* Re (space group P63/mmc), interstitial C, most stable site, C next to 6 Re, C taken from CH4 with release of H2: PBEsol on rescaled r2SCAN geometries (remark: the same calculation in r2SCAN missed its lab check on heats of solution) solution energy without ZPE correction 1.48 eV, solution energy including r2SCAN zero-point energy 0.96 eV